Computed values

Al$_{6}$NiRh$_{5}$ [No. 71] | r²SCAN | atomic volume 13.0 Å3/atom